Simulation summary

r2SCAN+rVV10 predicts that hexacarbonyl(tert-butylacetylene)dicobalt adsorbed on pristine Ta(110) (adsorbed without dissociation, 0.81/nm²) (remark: partly dissociated, with a bond stretched by over 18%; at best metastable, as a reacted form is lower in r2SCAN+rVV10) has a length of the shortest adsorbate-to-surface Co-Ta bond of 2.65 Å, a length of the shortest adsorbate-to-surface C-Ta bond of 2.10 Å, a length of the shortest adsorbate-to-surface O-Ta bond of 2.10 Å, a largest Δd(Co-C) on adsorption of 1.049 Å, a largest Δd(C-O) on adsorption of 0.261 Å and a largest Δd(Co-Co) on adsorption of 0.247 Å.